crystal; space group; functional; theoretical smallest direct gap [eV]; theoretical band gap with SOC [eV]
rhombohedral ThRuH6; R-3m; r²SCAN; 2.79; 2.40